Calculated properties

LiNbO3-type magnesium titanate
functional: evGW0@r2SCAN
theoretical direct gap E$_{g}$,dir: 6.269 eV
observed: MgTiO3 (R-3): band gap 3.7 eV (298 K)